Calculations on Li8Ba3Ca3Si4N12 in P2 with DFT-r2SCAN yield an electronic permittivity by r2SCAN of 4.98.
With DFT-HSE06, we obtain for LaTa<sub>7</sub>O<sub>19</sub> in P-6c2, No. 188 a theoretical least direct gap of 4.72 eV.
With DFT-r2SCAN, we obtain for MgSiN in P-3m1 a formation energy of -0.73 eV/atom.
With vdW-DF-cx, we obtain for GeS<sub>2</sub> in P-3c1, No. 165 a density of 3.66 g/cm³ and an energy above competing phases of 73 meV/atom. As measured, GeS2 (phase not stated) has a density of 2.94 g/cm³ (287 K).